Calculated properties

compound  symmetry  case  functional  remark  result
SnC  P4$_{2}$/mnm  uniaxial [001] strain of +1%  r2SCAN  -  average transverse strain -0.242 %
In$_{4}$Al$_{3}$P$_{6}$As  Cm  -  PET-MAD-S 1.6 (machine-learned potential)  -  bulk elastic modulus 69 GPa
NbSi  Pnma  -  r2SCAN-L  -  electronic density of states near the Fermi level (within about 0.2 eV) 0.561 states/eV per atom
A15 V$_{3}$Au  -  -  HSE06  -  electronic density of states near the Fermi level (within about 0.2 eV) 0.754 states/eV per atom
Ag$_{2}$PbO$_{2}$  C2/c  (010) biaxial strain, ε = +1.2%  DD-PBE0  -  calculated energy gap 2.27 eV
Na$_{2}$CdSiSe$_{4}$  I-42m  -  MACE-MPA-0 (machine-learned potential)  -  lowest optical phonon frequency at Γ (imaginary shown as negative) 27.61 cm^-1
RbInO2  R3m  -  mBJ  -  calculated direct band gap 4.096 eV
gamma-TiCu  -  +3% equibiaxial strain in (110), other strain components zero  PBEsol  -  electronic density of states near the Fermi level (within about 0.2 eV) 0.636 states/eV per atom; average Fermi velocity 3.744 10⁵ m/s; strain energy 24.94 meV per atom; average in-plane stress (tensile positive) 8.923 GPa
InFeVBr$_{6}$  P312  -  PBEsol  not the ground state  magnetization M 0.72 Bohr magnetons per atom
MgZn$_{2}$Se$_{2}$Te  Imm2  -  PET-OMat-S (machine-learned potential)  -  atomic volume 26.8 Å3/atom
Zr$_{3}$Pt$_{4}$Sb$_{4}$  I-42m  -  PBEsol  -  hole effective mass (harmonic mean over directions) 0.483 m₀; G$_{H}$ 51.75 GPa; Young's modulus E in the Hill approximation 136.6 GPa; single-crystal elastic constant C11 183.5 GPa; single-crystal elastic constant C12 99.51 GPa
B$_{4}$AsP$_{3}$  P-43m  -  MS1  -  hole effective mass (harmonic mean over directions) 0.298 m₀; enthalpy of mixing ΔH$_{mix}$ from the F-43m end members BP and BAs 12.92 meV per atom
CrWCl4F2  P-1  -  MVS  -  electronic density of states near the Fermi level (within about 0.4 eV) 0.486 states/eV per atom; spin polarization near the Fermi level -35.71 %; largest atomic spin magnetic moment 3.359 μB
Bi$_{3}$SbO$_{4}$F$_{4}$  Cm  -  rVV10  -  G$_{H}$ 27.80 GPa; Young's modulus E in the Hill approximation 69.04 GPa; isotropic Poisson ratio (VRH) 0.242
PtIr$_{2}$Cu$_{3}$  P-6m2  (0001) biaxial strain, ε = +2.25%  PBEsol  doubtful  strain energy 20.02 meV per atom
Ti$_{2}$Tl  I4/mmm  -  HISS  -  calculated energy gap 0.00 eV